Simulation summary

LiEuAs in Pnma, No. 62; r²SCAN; K<sub>0</sub> 43 GPa